Simulation summary

r2SCAN+rVV10 predicts that a (201) slab of (CO$_{2}$)(SO$_{2}$F$_{2}$) [No. 101] has a γ$_{surf}$ of 0.11 J/m2.
r²SCAN predicts that the Dy$_{2}$Hf$_{2}$O$_{7}$ pyrochlore (110) surface has a γ$_{surf}$ of 1.46 J/m2.
r2SCAN+rVV10 predicts that the LaCu$_{3}$ (001) surface [No. 51] has a γ$_{surf}$ of 1.09 J/m2.
r²SCAN gives the Sr$_{7}$O(AsO$_{4}$)$_{4}$ (01-12) surface [No. 166] a γ$_{surf}$ of 0.58 J/m2.
r²SCAN gives the (112) surface of Ti2Ni4AlGe [P4/mmm] (no spin) a γ$_{surf}$ of 1.83 J/m2.
r2SCAN+rVV10 predicts that the (103) surface of Mg2HfTe4 [P4122] (remark: perhaps lowered by a distortion) has a γ$_{surf}$ of 0.53 J/m2.
r²SCAN predicts that the (110) surface of orthorhombic LaGaO3 [Pnma] (remark: perhaps lowered by a distortion) has a γ$_{surf}$ of 1.41 J/m2.
r²SCAN predicts that the In$_{2}$Hf$_{3}$S$_{6}$ (0001) surface [No. 162] has a γ$_{surf}$ of 0.10 J/m2.
r²SCAN predicts that the W$_{3}$IrB$_{3}$ (010) surface [No. 63] has a γ$_{surf}$ of 3.01 J/m2.
r2SCAN+U predicts that the Al$_{3}$VO$_{6}$ (11-23) surface [No. 155] (remark: may be polar) has a γ$_{surf}$ of 1.94 J/m2.
r2SCAN+rVV10 predicts that the Ti$_{2}$Ru$_{4}$SnSi (102) surface [No. 141] has a γ$_{surf}$ of 2.69 J/m2.
r²SCAN predicts that the ZnBeScAlO$_{5}$ (010) surface [No. 55] has a γ$_{surf}$ of 1.72 J/m2.
r²SCAN predicts that the (211) surface of Er6Cu2Al [Immm] has a γ$_{surf}$ of 1.29 J/m2.
r²SCAN predicts that the bct triiron boride (101) surface has a γ$_{surf}$ of 2.61 J/m2.
r²SCAN predicts that the (001) surface of Pt2As [I4/mmm] has a γ$_{surf}$ of 0.44 J/m2.
GGA-PBEsol gives the Ti$_{6}$InGa (111) surface [No. 200] a γ$_{surf}$ of 2.07 J/m2.
r²SCAN gives the AcB$_{2}$C (01-12) surface [No. 166] a γ$_{surf}$ of 1.02 J/m2.
r2SCAN+rVV10 gives the Ba$_{2}$CdTe$_{3}$ (001) surface [No. 62] a γ$_{surf}$ of 0.44 J/m2.
r2SCAN+rVV10 gives the Tl$_{2}$GaAlTe$_{4}$ (321) surface [No. 121] a γ$_{surf}$ of 0.38 J/m2.
r²SCAN gives the Mg$_{3}$Ni$_{2}$Ge (100) surface [No. 227] (spin-paired calculation) a γ$_{surf}$ of 1.35 J/m2.
r2SCAN+rVV10 gives the LuYS$_{3}$ (100) surface [No. 62] a γ$_{surf}$ of 1.03 J/m2.
r2SCAN+rVV10 gives the CaY$_{2}$Te$_{4}$ (101) surface [No. 62] (remark: perhaps lowered by a distortion) a γ$_{surf}$ of 0.47 J/m2.
r²SCAN predicts that a (010) slab of insoluble anhydrite (calcium sulphate) has a γ$_{surf}$ of 0.45 J/m2.
r²SCAN predicts that the NiPd$_{4}$Cu (0001) surface [No. 164] has a γ$_{surf}$ of 1.30 J/m2.